Computed values

With PET-OMat-S (machine-learned potential), we obtain for B substituting for C (next to 3 Hf and 3 Ti) in Hf2TiC3 [P-3m1] (1 in 12) a substitution energy of 1.16 eV.

With LDA, we obtain for an Au dopant on a Hg site in B2 HgLi (1/16 substitution) a density of states within about 0.4 eV of the Fermi level of 0.306 states/eV per atom.

Calculations on BaCdAs2O7 [P-1] with r²SCAN (remark: doubtful: it includes the strain energy of another functional's geometry) yield a formation energy of -1.88 eV/atom.

Calculations on the (110) BaLi4N2 surface [I4_1/amd, No. 141] (thickness t = 4.1 Å) with PBE+D4 (remark: doubtful: it includes the strain energy of another functional's geometry) yield a surface energy of 1.21 J/m2.

With PET-OMat-S (machine-learned potential), we obtain for the (110) surface of Mn2ZnAl [P4/mmm] (3.8 Å film) a surface energy of 1.64 J/m2.

Calculations on the (010) ZrGeSi surface [Fdd2, No. 43] (thickness t = 9.1 Å) with optB88-vdW yield a work function of 3.47 eV.

With SevenNet-l3i5 (machine-learned potential), we obtain for BiNaO2 [C2/c, No. 15] a formation energy of -1.38 eV/atom.

With AM05, we obtain for a Sn dopant on an In site (site 2 of 4) in In7As4Sb3 [P1, No. 1] (1/14 substitution) (remark: doubtful: it includes the strain energy of another functional's geometry) a substitution energy of 0.63 eV.

With LDA, we obtain for a two-dimensional structure of Sb2S3 (-0.5% in-plane biaxial strain) an electron affinity of 5.33 eV.

Calculations on a (001) surface slab of Al2Cu3 (~8 Å thick ({210} of the parent cubic lattice), outermost Al replaced by Sn) with PBE yield a work function of 4.30 eV.

With HSE06@PBE, we obtain for a two-dimensional structure of Pt2HfSe6 [C2/m, No. 12] (2 monolayers) an electron affinity of 4.52 eV.

With PBEsol, we obtain for SnMg2GeN4 [Pc, No. 7] an electron effective mass of 0.20 m_e.